* Cr3Si-type Nb3Sb: DFT (r2SCAN) density ρ 9.02 g cm⁻³, formation energy ΔEcp relative to the most competing phases -139 meV/atom, cohesive energy Ec 5.80 eV per atom, DOS(EF) 0.32 per eV per atom; vs lab value: density = 8.83 g/cm³ (β-W)
* CsGaTe2 [I4/mcm]: r2SCAN+rVV10 density ρ 5.21 g cm⁻³, formation energy ΔEcp relative to the most competing phases 34 meV/atom, cohesive energy Ec 3.07 eV per atom
* Ba2BiVO6 [Cmc21]: DFT (r2SCAN) density ρ 5.55 g cm⁻³, formation energy ΔEcp relative to the most competing phases 44 meV/atom, cohesive energy Ec 5.45 eV per atom
* RhAsSe [No. 29]: r2SCAN+rVV10 density ρ 8.09 g cm⁻³, formation energy ΔEcp relative to the most competing phases 11 meV/atom, cohesive energy Ec 4.53 eV per atom; vs lab value: RhAsSe (pyrite-type derivative): density = 8.16 g/cm³ (298 K, X-ray density)
* ordered BeGe0.5Si0.5As2 [No. 7]: r2SCAN+rVV10 density ρ 4.53 g cm⁻³, cohesive energy Ec 3.87 eV per atom
* indium titanate [No. 62]: DFT (r2SCAN) density ρ 6.23 g cm⁻³, formation energy ΔEcp relative to the most competing phases 0 meV/atom, cohesive energy Ec 5.36 eV per atom; vs lab value: density = 6280 kg/m³, or 6.28 g/cm³
* Cu2Mo2O7 [No. 2]: r2SCAN+U density ρ 5.33 g cm⁻³, formation energy ΔEcp relative to the most competing phases 28 meV/atom
* Ti4TaN4 [I4/m]: DFT (r2SCAN) density ρ 7.44 g cm⁻³, formation energy ΔEcp relative to the most competing phases 40 meV/atom, cohesive energy Ec 6.79 eV per atom, DOS(EF) 0.40 per eV per atom